DFT results

formula, symmetry, system, method, remark, result
Rh5Cu2, "Immm, no. 71", "ε_[001] = +1.2%, uniaxial", r²SCAN+D3(BJ)-ATM, "doubtful: the average over energy may be far from the value at the Fermi level itself, and can even change the other way", DOS within ~0.2 eV of EF 1.255 states/eV per atom
Nb2AlC MAX phase, -, -, r2SCAN, -, DOS within ~0.2 eV of EF 0.369 states/eV per atom
CoCu3Al6, "P3m1, no. 156", "ε_[1-100] = -1%, uniaxial", r2SCAN, -, DOS within ~0.2 eV of EF 0.173 states/eV per atom; energy relative to the unstrained structure 0.969 meV per atom; tension-positive uniaxial stress -2.159 GPa
Co5AlCu, "I4mm, no. 107", +0.8% isotropic strain within the (001) plane, PBEsol, -, DOS within ~0.2 eV of EF 1.095 states/eV per atom; spin polarization P close to the Fermi level -61.56 %; largest local magnetic moment (spin contribution) 1.710 μ_B; energy relative to the unstrained structure 0.434 meV per atom; average in-plane stress (σxx + σyy)/2 (tensile > 0) 0.850 GPa
BaPt2P, I41/amd, +4.5% biaxial strain in the (110) plane, MGGAC, -, DOS within ~0.2 eV of EF 0.240 states/eV per atom
Ta3Nb2CN4, "P3m1, no. 156", -, rVV10, -, DOS within ~0.2 eV of EF 0.319 states/eV per atom
Zr3Nb2Pt, "Cmmm, no. 65", -, r2SCAN, -, DOS within ~0.2 eV of EF 1.112 states/eV per atom
CdNi5, "Cmmm, no. 65", -, optPBE-vdW, -, DOS within ~0.2 eV of EF 1.407 states/eV per atom; spin polarization P close to the Fermi level -66.00 %; largest local magnetic moment (spin contribution) 0.439 μ_B
β-Nb2C, P-31m, at 3 GPa, PBEsol, -, DOS within ~0.2 eV of EF 0.434 states/eV per atom
AlRu2MoN4, P3m1, on the lattice of CrRu2MoN4, BLYP, -, DOS within ~0.2 eV of EF 0.590 states/eV per atom
ordered Pd4Te0.5S0.5, "P-4, no. 81", under +4.5% shear between [110] and [001], r2SCAN, -, DOS within ~0.2 eV of EF 0.462 states/eV per atom; energy relative to the unstrained structure 3.925 meV per atom; τ_shear 1.670 GPa
Ti3Fe2Pd, "P4/mmm, no. 123", -, PBEsol, -, DOS within ~0.2 eV of EF 0.680 states/eV per atom
TaTi2Si2C5, "P3m1, no. 156", -, SOGGA11, -, DOS within ~0.2 eV of EF 0.377 states/eV per atom
K2AlF6, "P-3m1, no. 164", -, WC, -, DOS within ~0.2 eV of EF 1.436 states/eV per atom
Sr6IrO, "P-31m, no. 162", "uniaxial ε_[0001] = +1.6%, ε⊥ = 0", vdW-DF2, -, DOS within ~0.2 eV of EF 0.608 states/eV per atom; energy relative to the unstrained structure 1.947 meV per atom; tension-positive uniaxial stress 0.915 GPa
Mg2PdAl, "P4/mmm, no. 123", -, mBEEF, -, DOS within ~0.2 eV of EF 0.329 states/eV per atom; mean Fermi velocity ⟨vF⟩ 9.447 10⁵ m/s
RbKMoCl4Br2, "C2, no. 5", "ε_[001] = +2.4%, uniaxial", PBEsol, -, DOS within ~0.2 eV of EF 0.588 states/eV per atom; spin polarization P close to the Fermi level 100 %; largest local magnetic moment (spin contribution) 1.422 μ_B; energy relative to the unstrained structure 0.782 meV per atom; tension-positive uniaxial stress 0.337 GPa
RhPdAs, "P-62m, no. 189", "uniaxial ε_[0001] = +2%, ε⊥ = 0", r2SCAN, -, DOS within ~0.2 eV of EF 0.272 states/eV per atom; energy relative to the unstrained structure 3.823 meV per atom; tension-positive uniaxial stress 4.263 GPa
Yb2AgAuIn4, Amm2, +3% uniaxial strain along [010], r2SCAN, "doubtful: the average over energy may be far from the value at the Fermi level itself, and can even change the other way", DOS within ~0.2 eV of EF 2.250 states/eV per atom
Hf2Ti2NbN5, "R-3m, no. 166", -, PBEsol, -, DOS within ~0.2 eV of EF 0.348 states/eV per atom
Sc2FeCo3, "R-3m, no. 166", -, LDA, -, DOS within ~0.2 eV of EF 0.984 states/eV per atom; spin polarization P close to the Fermi level -16.81 %; largest local magnetic moment (spin contribution) 1.453 μ_B
Pt4Pd5, "I4/mmm, no. 139", pressure: 2 GPa, r2SCAN, -, DOS within ~0.2 eV of EF 1.331 states/eV per atom
HfN, "P6_3/mmc, no. 194", "uniaxial ε_[0001] = -2.25%, ε⊥ = 0", r2SCAN, -, DOS within ~0.2 eV of EF 0.229 states/eV per atom; energy relative to the unstrained structure 11.14 meV per atom; tension-positive uniaxial stress -14.11 GPa
NdIrSb, I41md, at 3 GPa, PBEsol+SOC, -, DOS within ~0.2 eV of EF 2.160 states/eV per atom; largest local magnetic moment (spin contribution) 2.946 μ_B; largest absolute orbital contribution to an atom's magnetic moment 1.869 μ_B
Sr2NiPd, P63/mmc, -, r²SCAN+rVV10, -, DOS within ~0.2 eV of EF 0.565 states/eV per atom; spin polarization P close to the Fermi level -2.12 %; largest local magnetic moment (spin contribution) 0.321 μ_B
Mo2Sb3, "R-3c, no. 167", -, v2-sregTM, -, DOS within ~0.2 eV of EF 0.977 states/eV per atom
LaY2Co4Ga2, "C2/m, no. 12", "ε_[001] = +1.5%, uniaxial", GAM, -, DOS within ~0.2 eV of EF 1.053 states/eV per atom; spin polarization P close to the Fermi level -37.71 %; largest local magnetic moment (spin contribution) 1.370 μ_B
Mn2Co3Ge, "P-3m1, no. 164", -, SCAN, -, DOS within ~0.2 eV of EF 0.385 states/eV per atom; spin polarization P close to the Fermi level 72.37 %; largest local magnetic moment (spin contribution) 3.147 μ_B
BaSrIrMg, R3m, "+2.4% biaxial strain in the (0001) plane, other dimensions held", vdW-DF2, -, DOS within ~0.2 eV of EF 0.699 states/eV per atom
Sc4Pt2PdNi, "R-3m, no. 166", -, BEEF-vdW, -, DOS within ~0.2 eV of EF 0.697 states/eV per atom
NbPt6Sn, "P4/mmm, no. 123", -, HSE06, -, DOS within ~0.2 eV of EF 0.454 states/eV per atom; G_Hill 80.29 GPa; E_Hill 216.7 GPa; C11 349.3 GPa; C12 191.4 GPa; C13 187.8 GPa
IrCo5Ag2, "Amm2, no. 38", "uniaxial ε_[001] = +1%, ε⊥ = 0", r2SCAN, -, DOS within ~0.2 eV of EF 0.705 states/eV per atom; spin polarization P close to the Fermi level -64.86 %; largest local magnetic moment (spin contribution) 2.118 μ_B; energy relative to the unstrained structure 1.014 meV per atom; tension-positive uniaxial stress 2.372 GPa